{"formula": "GaAs", "sg": "F4̄3m", "case": "bismuth on the arsenic site at the undissociated screw dislocation, Burgers vector 1/2⟨110⟩, line along ⟨110⟩, core structure: glide set, reconstructed with a double period, one defect per 16.0 Å of line", "xc": "r2SCAN", "distance from Bi to its nearest atom (in the bulk, charge 0) [Å]": 2.64, "Löwdin charge of Bi (in the bulk, charge 0) [e]": 0.20, "relaxation volume (in the bulk, charge 0) [Å³]": 15.7}